Computed values

Within r2SCAN+U, Hf2MoO6 [P-1] is found to have an elastic constant (C11) of 458 GPa, an elastic constant (C12) of 189 GPa, an elastic constant (C13) of 157 GPa, an elastic constant (C22) of 276 GPa, an elastic constant (C23) of 185 GPa and an elastic constant (C33) of 403 GPa.